We ran HSE06 on SrCoGaO$_{6}$ (#162) (remark: doubtful) and found that its magnetization M is 0.44 μ_B/atom.
We ran PET-OMAD-S (machine-learned potential) on Hf4N3 (C2/m) (-1% biaxial strain in the (001) plane) and found that its mean atomic volume is 12.8 A^3/atom.
We ran HSE06 on Hf3TiO8 (R-3m) and found that its mean atomic volume is 10.2 A^3/atom.
We ran PET-OMat-S (machine-learned potential) on PrScSb (#139) and found that its elastic stiffness c44 is 27.36 GPa, its isotropic Poisson ratio (VRH) is 0.277, its longitudinal acoustic velocity (polycrystalline average) is 4.188 km s⁻¹, its transverse acoustic velocity v$_{T}$ in polycrystalline form is 2.326 km s⁻¹ and its Debye temperature from elastic wave velocities is 254.1 K.
When CH$_{7}$N$_{7}$O$_{4}$ (#7) is calculated with HSE06+D3(BJ), the electron effective mass is 6.15 m₀.
When AlSCl (P21/m) is calculated with DD-RSH-CAM, the computed E$_{g}$ (direct) is 6.242 eV.
We ran HSE06 on CO2 (Fm-3m) (at 6 GPa) and found that its density of electronic states g(E) within roughly 0.4 eV on either side of the Fermi level is 0.405 states/eV per atom.
We ran r²SCAN on 4H-Ge and found that its computed E$_{g}$ (direct) is 0.254 eV.
When NbIr$_{2}$Co (#38) is calculated with PET-OMat-S (machine-learned potential), the bulk modulus B$_{0}$ is 277 GPa.
When Sn$_{4}$GaS$_{8}$ (#216) is calculated with PET-OMat-S (machine-learned potential), the shear modulus (VRH average) is 13.49 GPa, the polycrystalline Young's modulus (Hill) is 36.44 GPa, the elastic stiffness c11 is 54.25 GPa, the elastic stiffness c12 is 33.94 GPa, the elastic stiffness c44 is 16.31 GPa and the isotropic Poisson ratio (VRH) is 0.351.
We ran HSE06 on Sc$_{2}$Ti$_{6}$N (#225) (under uniaxial strain of +3% in the [001] direction) and found that its density of electronic states g(E) within roughly 0.2 eV on either side of the Fermi level is 0.879 states/eV per atom.
We ran r2SCAN-L on TlH$_{2}$N (#11) (biaxially strained by +1.5% in the (001) plane) (remark: doubtful: a label or description may not fit the structure that was computed) and found that its computed bandgap energy is 0.95 eV.